At the rev-vdW-DF2 level, a sheet of SnGeO2 shows an average nearest-neighbor distance ⟨dNN⟩ of 2.014 Å, a vertical distance between the top and bottom atoms of 8.214 Å, an a of 3.194 Å, a b lattice parameter of 4.060 Å and an average of the 3 shortest interatomic distances from the O site of 2.066 Å.